HISS predicts that the Sr_Zr defect in baddeleyite (ZrO₂) (net spin moment: 1 μB for charge +1, 0 μB for charge 0) (remark: the same atoms are lower as another defect) has a ΔQ (+1/0) of 3.08 amu^½ Å and a largest atomic displacement between the +1 and 0 charge states of 0.24 angstrom.
DD-r2SCAN gives a nearest-neighbor C_Si–Bi_Si pair in Si (net spin moment: 1 μB for charge 0, 0 μB for charge -1) a ΔQ (0/-1) of 1.26 amu^½ Å and a largest atomic displacement between the 0 and -1 charge states of 0.22 angstrom.